Compound & Space group & Case & Functional & Remark & Result \\
\hline
monoclinic Ba$_{2}$BiTaO$_{6}$ & - & - & PBEsol & - & minimum first-shell distance around Bi 2.339 angstrom; first-shell Bi bond distance (max.) 2.343 angstrom \\
monoclinic BaBiO$_{3}$ & C2/m, monoclinic & - & r2SCAN & - & minimum first-shell distance around Bi 2.132 angstrom; first-shell Bi bond distance (max.) 2.305 angstrom \\
Na$_{2}$Bi$_{2}$SO$_{3}$ & Imm2, orthorhombic & at 2 gigapascals & PBE & doubtful & minimum first-shell distance around Bi 2.245 angstrom \\
BiSbTe$_{3}$ & Cc, monoclinic & - & PBE & - & minimum first-shell distance around Bi 3.010 angstrom; first-shell Bi bond distance (max.) 3.784 angstrom \\